Calculated properties

compound; space group; case; method; remark; surface energy [J/m2]
Zr6C3O2(110) slab; C2/m; film thickness 4.7 Å; r2SCAN meta-GGA; -; 2.46
MgScHf(100) slab; P4/nmm; film thickness 9.5 Å; WC; doubtful: it includes the strain energy of another functional's geometry; 1.56
Hf2ZrTaSi2(110) slab; Fmm2; film thickness 8.9 Å; SOGGA; doubtful: it includes the strain energy of another functional's geometry; 2.64
Co5GaAl4; P4/mmm; (110) surface, 6.0 Å film; DFT (PBEsol); -; 2.32
PuOCl(100) slab; P4/nmm; film thickness 3.9 Å; HSE06 hybrid DFT; doubtful: it includes the strain energy of another functional's geometry; 0.28
IrPdGe(100) slab; P4/nmm; film thickness 3.8 Å; MACE-MPA-0 (machine-learned potential); -; 1.39
CoIn2; I4/mcm; (101) surface, 6.3 Å film; r2SCAN meta-GGA; doubtful: it includes the strain energy of another functional's geometry; 0.74
Fe4Zn3(001) slab; I4/mmm; film thickness 10.0 Å; DFT (PBEsol); -; 1.10
CrPd8(110) slab; I4/mmm; film thickness 11.6 Å; DFT (PBEsol); not the ground state; 1.83
Ni4Cu3Zn(100) slab; I4/mmm; film thickness 5.9 Å; r2SCAN+rVV10; -; 2.32
Mg5Se4Te(100) slab; I-4m2; film thickness 6.4 Å; MS0; doubtful: it includes the strain energy of another functional's geometry; 0.51
Cs2Te3(110) slab; Cmc2_1; film thickness 20.6 Å; DFT (PBEsol); -; 0.17
W2Co(101) slab; I4/mcm; film thickness 11.1 Å; EAM (force field); -; 2.67
Sc2Ir6B; Fm-3m; (111) surface, 13.8 Å film; DFT (PBEsol); -; 2.71
VWGeSi3(110) slab; P4mm; film thickness 4.5 Å; HSE06 hybrid DFT; doubtful: it includes the strain energy of another functional's geometry; 2.11
Ag2TeI4(101) slab; I4/m; film thickness 11.0 Å; optB88-vdW; doubtful: it includes the strain energy of another functional's geometry; 0.18